{"formula": "Mg2Cd3ZnS6", "sg": "P2/m", "xc": "PBEsol", "E_form [eV atom⁻¹]": -0.82}
{"formula": "In4Hf2SnO12", "sg": "P1", "xc": "r2SCAN", "E_form [eV atom⁻¹]": -2.47}
{"formula": "carbon dioxide (CO2)", "sg": "Fm-3m", "xc": "PBEsol", "E_form [eV atom⁻¹]": 2.11}
{"formula": "Sr2Pd3MgBi4", "sg": "P-4m2", "xc": "LDA+SOC", "remark": "doubtful: it includes the strain energy of another functional's geometry", "E_form [eV atom⁻¹]": -0.56}
{"formula": "CoNi4Ru2Al4", "sg": "P3m1", "xc": "HSE06", "remark": "doubtful: it includes the strain energy of another functional's geometry", "E_form [eV atom⁻¹]": -0.37}
{"formula": "Ta2Zn", "sg": "Fmmm", "xc": "PET-MAD-S 1.6 (machine-learned potential)", "E_form [eV atom⁻¹]": -0.06}
{"formula": "Zr2TaS6", "sg": "C2/m", "xc": "TM", "remark": "doubtful: it includes the strain energy of another functional's geometry", "E_form [eV atom⁻¹]": -1.45}
{"formula": "PbCd2SSe2", "sg": "P3m1", "xc": "r2SCAN", "remark": "doubtful: it includes the strain energy of another functional's geometry", "E_form [eV atom⁻¹]": -0.66}